At the r2SCAN+rVV10 level, TaVCSe2 (#156) (remark: metallic, and in good metals electrons carry most of the heat) shows a K/G of 1.43, a longitudinal wave speed cL of 3.98 km s⁻¹, a transverse wave speed cT of 2.40 km s⁻¹, a mean sound speed of 2.65 km s⁻¹, a Debye temperature (ΘD) of 312 K and a minimum lattice thermal conductivity of 0.76 W m⁻¹ K⁻¹.

According to r²SCAN, Ag4Au4Sn (#139) (remark: metallic, and in good metals electrons carry most of the heat) has a K/G of 5.37, a longitudinal wave speed cL of 3.23 km s⁻¹, a transverse wave speed cT of 1.25 km s⁻¹, a mean sound speed of 1.42 km s⁻¹, a Debye temperature (ΘD) of 161 K and a minimum lattice thermal conductivity of 0.46 W m⁻¹ K⁻¹.

At the r²SCAN level, SmIr2P2 (P4/nmm) (remark: metallic, and in good metals electrons carry most of the heat) shows a K/G of 2.33, a longitudinal wave speed cL of 5.08 km s⁻¹, a transverse wave speed cT of 2.65 km s⁻¹, a mean sound speed of 2.97 km s⁻¹, a Debye temperature (ΘD) of 348 K and a minimum lattice thermal conductivity of 0.90 W m⁻¹ K⁻¹.

According to r²SCAN, K3Cu2MgF9 (P4/mmm) has a K/G of 2.10, a longitudinal wave speed cL of 6.04 km s⁻¹, a transverse wave speed cT of 3.25 km s⁻¹, a mean sound speed of 3.63 km s⁻¹, a Debye temperature (ΘD) of 462 K and a minimum lattice thermal conductivity of 1.3 W m⁻¹ K⁻¹.